C₂H₃AuClN (P2₁/m), at 0.5 GPa | LMBJ | hole effective mass (harmonic mean over directions) 2.586 m0
C4Cl4S3 (P-1), at 3 GPa | r2SCAN+D3(BJ) | hole effective mass (harmonic mean over directions) 3.190 m0
CB₄Cl₆O (R3m) | DFT-LDA (remark: doubtful: the result may have an error that comes from the set-up or the analysis) | hole effective mass (harmonic mean over directions) 4.612 m0
SnSi₂O₆ (C222), +1.2% biaxial strain in the (001) plane | r2SCAN meta-GGA (remark: doubtful) | hole effective mass (harmonic mean over directions) 2.043 m0
SnGe₅SeTe₅ (Cm), +3% uniaxial strain along [001], other dimensions held | r2SCAN meta-GGA | hole effective mass (harmonic mean over directions) 0.342 m0 | strain energy 5.910 meV per atom | longitudinal stress in uniaxial tension (+) or compression (−) 2.240 GPa
CdAl₂O₄ (cadmium aluminum oxide) (Imma), +4.5% biaxial strain in the (001) plane, other dimensions held | r2SCAN+SOC | hole effective mass (harmonic mean over directions) 1.151 m0 | strain energy 48.91 meV per atom | avg. in-plane stress (+ = tension) 14.78 GPa
SrPbMgH6 (P3m1) | WC | hole effective mass (harmonic mean over directions) 0.493 m0
Sb₂S₃ (diantimony trisulfide) (R3̄c), at 1.5 GPa | r2SCAN meta-GGA | hole effective mass (harmonic mean over directions) 0.625 m0 | median optical transition energy 3.619 eV
ScB₃N₄ (Amm2) | GGA-PBEsol | hole effective mass (harmonic mean over directions) 1.153 m0
C₄H₈N₃O₄As (P1), on the lattice of C4H8N3O4P | r2SCAN+D3(BJ) (remark: doubtful: two programs disagree under rVV10) | hole effective mass (harmonic mean over directions) 4.684 m0
H₄PbNCl₃ (R3) | r2SCAN+rVV10 | hole effective mass (harmonic mean over directions) 0.435 m0 | isotropic shear modulus μ (Hill approximation) 6.14 GPa | Young's modulus (Voigt–Reuss–Hill average) 17.21 GPa | elastic stiffness coefficient c11 34.51 GPa | elastic stiffness coefficient c12 26.91 GPa
C₈H₈ClNO₆ (P1̄), at 4 GPa | DFT-LDA (remark: doubtful) | hole effective mass (harmonic mean over directions) 3.545 m0
C₂H₄N₄ (P2₁/c), at 0.5 GPa | DFT-LDA | hole effective mass (harmonic mean over directions) 4.862 m0
Rb2KCu3As2 (R-3m) | r2SCAN+D3(BJ) | hole effective mass (harmonic mean over directions) 1.099 m0
HfPtO₄ (I4₁md) | TM | hole effective mass (harmonic mean over directions) 1.596 m0
C6H2B2Cl2O4 (P-1), at 1 GPa | TASK (remark: doubtful) | hole effective mass (harmonic mean over directions) 1.828 m0